First-principles data

4H-ZnS (space group P63mc), +1.6% biaxial strain in the (0001) plane, other dimensions held by GGA-PBEsol → wavenumber of the lowest-lying optical phonon at the Brillouin zone centre (negative if imaginary) 53.32 1/cm
triclinic ordered Ge0.5Sn0.5Si2N4 (space group P1) by SevenNet-l3i5 (machine-learned potential) → wavenumber of the lowest-lying optical phonon at the Brillouin zone centre (negative if imaginary) 127.6 1/cm
rhombohedral iridium cobalt silicide (IrCo3Si4) (space group R3) by SevenNet-0 (machine-learned potential) → wavenumber of the lowest-lying optical phonon at the Brillouin zone centre (negative if imaginary) 118.8 1/cm
rhombohedral ordered Cd0.5Zn0.5Se (space group R3m) by PBEsol+D3 → wavenumber of the lowest-lying optical phonon at the Brillouin zone centre (negative if imaginary) 35.95 1/cm